DFT results

r2SCAN+rVV10 run on amorphous Al39Sn32Zn29 oxide (remark: a learned potential made the glass) finished: density = 5.06 g/cm³
r2SCAN+rVV10 run on glassy B0.67Si0.33O1.09N0.383 (remark: a learned potential made the glass) finished: harmonic heat capacity (500 K) = 1.13 J/(g K), harmonic heat capacity (600 K) = 1.23 J/(g K)
DFT-r2SCAN run on glassy Al50N50, Fe dopant on an Al site (Fe_Al), site-averaged (remark: the same calculation in HSE06 failed its lab check in oxides; a learned potential made the glass) finished: transition level above valence band (+1/0) = 0.32 eV, transition level above valence band (0/-1) = 1.71 eV, transition level above valence band (-1/-2) = 2.88 eV
r2SCAN+rVV10 run on glassy 36.1Al2O3·63.9SiO2 (remark: a learned potential made the glass; this method failed its lab check; its conductivities tend to be low) finished: Allen-Feldman thermal conductivity at 300 K = 1.06 W/(m K), thermal diffusivity at 300 K = 0.522 mm²/s
DFT-HSE06 run on glassy Hf33.33O66.67, missing Hf atom (v_Hf), site-averaged (remark: this method missed its lab check; a learned potential made the glass; only 1 of 6 sites gave a value) finished: vertical level above valence band (charge -2 to -3) = 6.12 eV, vertical level below conduction band (charge -2 to -3) = -0.49 eV
r2SCAN with HSE06's shift run on glassy 52.7Al2O3·47.3SiO2 (remark: a learned potential made the glass) finished: calculated Tauc gap = 5.999 eV, refractive index at 633 nm = 1.622
DFT-r2SCAN run on glassy Mo54B40P6 (remark: a learned potential made the glass) finished: density = 8.18 g/cm³
DFT-r2SCAN run on glassy Sc40O60, Cl dopant on an O site (Cl_O), site-averaged, electron reservoir at the VBM and atomic reservoirs of Cl2 and O2 molecules (remark: the same calculation in HSE06 failed its lab check; a learned potential made the glass) finished: formation energy (charge +1) = 0.47 eV, formation energy (charge 0) = 4.35 eV, formation energy (charge -1) = 8.47 eV
r2SCAN with HSE06's shift run on glassy 31.1Al2O3·37.8HfO2·27SiO2·4.1La2O3 (remark: a learned potential made the glass) finished: calculated Tauc gap = 6.042 eV, refractive index at 633 nm = 1.789
r2SCAN with HSE06's shift run on glassy 67SnO2·33ZnO (remark: a learned potential made the glass) finished: refractive index at 633 nm = 2.078
r2SCAN+rVV10 run on glassy 54SnO2·25.5Ga2O3·20.4In2O3 (remark: a learned potential made the glass; this method failed its lab check; its conductivities tend to be low) finished: Allen-Feldman thermal conductivity (600 K) = 0.914 W/(m K)
r2SCAN+rVV10 run on glassy Si0.63Y0.37O1.064N0.501 (remark: a learned potential made the glass; this method failed its lab check; its conductivities tend to be low) finished: Allen-Feldman thermal conductivity (100 K) = 0.391 W/(m K), Allen-Feldman thermal conductivity (150 K) = 0.547 W/(m K), Allen-Feldman thermal conductivity (200 K) = 0.657 W/(m K), Allen-Feldman thermal conductivity (250 K) = 0.738 W/(m K), Allen-Feldman thermal conductivity (400 K) = 0.881 W/(m K), Allen-Feldman thermal conductivity (500 K) = 0.931 W/(m K)
r2SCAN+rVV10 run on glassy 29.9Al2O3·29.9PbO·20.8GeO2·19.5ZrO2 (remark: a learned potential made the glass) finished: electronic dielectric constant = 3.59, static dielectric constant = 13.8
r2SCAN with HSE06's shift run on glassy 53.8Ta2O5·30.8SiO2·15.4TiO2 (remark: a learned potential made the glass) finished: calculated Tauc gap = 4.664 eV, refractive index at 633 nm = 1.965
DFT-r2SCAN run on a-Co75Ti14B11 (remark: a learned potential made the glass) finished: harmonic heat capacity (500 K) = 0.457 J/(g K), harmonic heat capacity (600 K) = 0.463 J/(g K)
r2SCAN with HSE06's shift run on amorphous Ge16Se70S14 (remark: a learned potential made the glass; this method failed a lab check: Tauc gap, between like materials) finished: calculated Tauc gap = 1.858 eV